WTe2 in Pmn21, sheet, 3 layers by PBE+D3(BJ) => cleavage energy 0.59 J/m^2